Task: estimate the r2SCAN result for Cs3Cr2O8H (C2/m, No. 12).
Answer: average Bader charge of Cs 0.91 e, average Bader charge of Cr 2.17 e, average Bader charge of O -0.96 e and average Bader charge of H 0.63 e

Q: What does r2SCAN give for K3LuSi3O9 (Pmn2_1, No. 31)?
A: The average Bader charge of K is 0.87 e, the average Bader charge of Lu is 2.27 e, the average Bader charge of Si is 3.31 e and the average Bader charge of O is -1.65 e.